DFT results

DFT (r2SCAN) predicts that Pt3InB (R-3m) has a bulk modulus of 141 GPa.
DFT (r2SCAN) predicts that Pd8SnP2 (C2/m) has a bulk modulus of 167 GPa.